compound	case	functional	transition-state Ru–N bond length for the bond being broken [Å]	ν_imag of the transition state (magnitude, slab frozen) [cm-1]	net Bader charge of the adsorbate at the transition state [e]	ZPE correction to the forward barrier [eV]
elementary step *RuO(Me-amd) → *RuO + *Me-amd on Ru(0001)	Me-amd: N,N'-dimethylacetamidinate	rev-vdW-DF2	2.39	123	-0.34	0.00